Task: estimate the r2SCAN result for WReS3Se (P3m1).
Answer: density of states within about 0.4 eV of the Fermi level 0.390 states/eV per atom

Task: estimate the r²SCAN+rVV10 result for NiCoSi4 (No. 166) (-2.4% (0001) biaxial strain).
Answer: density of states within about 0.4 eV of the Fermi level 0.167 states/eV per atom

Q: What does r²SCAN+D3(BJ)+SOC give for Os2CsO6 (No. 227) (pressurized to 6 GPa)?
A: The density of states within about 0.4 eV of the Fermi level is 0.539 states/eV per atom.

Task: estimate the PBEsol result for In8IrLa2 (No. 123).
Answer: density of states within about 0.4 eV of the Fermi level 0.400 states/eV per atom

Task: estimate the optB86b-vdW result for Fe3Co4Pt5 (Pmmm).
Answer: density of states within about 0.4 eV of the Fermi level 0.956 states/eV per atom, spin polarisation near the Fermi level -48.22 % and largest spin moment on one atom 3.002 μB

Task: estimate the LDA (VWN) result for pyrite-type platinum diantimonide (No. 205).
Answer: density of states within about 0.4 eV of the Fermi level 0.182 states/eV per atom

Task: estimate the PBEsol result for NiPtFeMn (No. 47) ([001] axis strained uniaxially by +3%).
Answer: density of states within about 0.4 eV of the Fermi level 0.908 states/eV per atom, largest spin moment on one atom 3.117 μB, energy relative to the unstrained cell 6.948 meV/atom and uniaxial stress, positive in tension 6.335 GPa

Q: What does PBE+D3(BJ) give for Sr3Co2O5Cl2 (I4/mmm) (-0.75% uniaxial strain along [110])?
A: The density of states within about 0.4 eV of the Fermi level is 0.574 states/eV per atom, the spin polarisation near the Fermi level is -67.15 %, the energy relative to the unstrained cell is 0.456 meV/atom and the uniaxial stress, positive in tension is -1.310 GPa.

Q: What does vdW-DF2 give for NbW2VS8 (No. 156) (+2.25% (0001) biaxial strain) (remark: doubtful: the average over energy may be far from the value at the Fermi level itself, and can even change the other way)?
A: The density of states within about 0.4 eV of the Fermi level is 0.306 states/eV per atom and the spin polarisation near the Fermi level is -14.45 %.

Task: estimate the r²SCAN+rVV10 result for AlB5N3P3 (No. 38) (pressurized to 6 GPa) (remark: doubtful).
Answer: density of states within about 0.4 eV of the Fermi level 0.117 states/eV per atom

Task: estimate the PBE+D3(BJ) result for WTaS2Se2 (No. 156).
Answer: density of states within about 0.4 eV of the Fermi level 0.343 states/eV per atom

Task: estimate the PBE+D3 result for Cu3PS4 (Pc).
Answer: density of states within about 0.4 eV of the Fermi level 0.487 states/eV per atom